First-principles data

| compound | symmetry | system | functional | remark | surface energy [J/m²] |
|---|---|---|---|---|---|
| Zr2SnN | P63/mmc | (10-12) surface | r2SCAN | - | 1.50 |
| Mn3CoSi4 | R3 | (01-12) surface | r2SCAN | - | 1.78 |
| YScSe3 | Cmcm | (001) surface | r²SCAN+rVV10 | - | 0.73 |
| InSb-IV(021) surface | Cmcm, no. 63 | - | r²SCAN+rVV10 | - | 0.48 |
| tetragonal Al11S16(001) surface | P-4m2, no. 115 | - | r2SCAN | - | 0.34 |
| rhombohedral Ba3Lu4O9(10-17) surface | R3, no. 146 | - | r2SCAN | - | 1.11 |
| orthorhombic Si2(CN2)N2(101) surface | Pba2, no. 32 | - | r²SCAN+rVV10 | may be polar | 1.97 |
| Fe3Ge | Pm-3m | (111) surface | r2SCAN | - | 1.79 |
| rhombohedral Ca3Al2O6(01-12) surface | R-3, no. 148 | - | r2SCAN | - | 1.20 |
| orthorhombic N2O(001) surface | Pnma, no. 62 | - | r²SCAN+rVV10 | - | 0.12 |
| ScCrC2 | Pmmn | (010) surface | r2SCAN | - | 2.59 |
| orthorhombic Sc2SbS(101) surface | Pnma, no. 62 | - | r²SCAN+rVV10 | - | 1.13 |
| wolframite-type GaTaO4(010) surface | - | - | r2SCAN | - | 0.91 |
| tetragonal TaMn3Pd12(113) surface | P4/mmm, no. 123 | - | r2SCAN | - | 1.74 |
| orthorhombic Li2Mn2Si2O7(110) surface | Ama2, no. 40 | - | r²SCAN+U+rVV10 | - | 1.19 |
| cubic CsY(SeO3)2(110) surface | Pa-3, no. 205 | - | r2SCAN | - | 0.65 |
| chalcopyrite BeSnAs2(114) surface | - | - | r2SCAN | may be polar | 0.92 |
| tetragonal AgZn2GaSe4(101) surface | I-42m, no. 121 | - | r²SCAN+rVV10 | - | 0.59 |
| orthorhombic Ca3Au2Bi2(131) surface | Cmmm, no. 65 | - | r2SCAN | - | 0.59 |
| CdIn2Se2S2 | F-43m | (110) surface | r²SCAN+rVV10 | may be polar | 0.61 |
| trigonal MnAs2O6(10-12) surface | P-31m, no. 162 | - | r2SCAN | - | 0.88 |
| cubic HfW(110) surface | Pm-3m, no. 221 | - | r2SCAN | - | 2.29 |
| Ca3Bi4 | Cmcm | (112) surface | r2SCAN | - | 0.41 |
| Gd3AlO | P4/mbm | (001) surface | r2SCAN | - | 0.99 |
| rhombohedral Zn3Al2Te6(02-21) surface | R3, no. 146 | - | r2SCAN | - | 0.41 |
| cubic Cu2HfIn(331) surface | Fm-3m, no. 225 | - | r2SCAN | - | 1.61 |
| B2 MgAg | Pm-3m | (211) surface | r2SCAN | - | 1.07 |
| orthorhombic perovskite TbFeO3(001) surface | - | - | r²SCAN+U | - | 1.51 |
| orthorhombic NiSeO4(011) surface | Cmcm, no. 63 | - | r²SCAN+U | - | 0.63 |
| tetragonal NdCu2Ge2(116) surface | I4/mmm, no. 139 | - | r2SCAN | - | 1.23 |
| orthorhombic TiTa4B6(111) surface | Cmmm, no. 65 | - | r2SCAN | - | 3.37 |
| tetragonal ordered Zr0.5Ti1.5Ge(001) surface | I4mm, no. 107 | - | r2SCAN | - | 1.60 |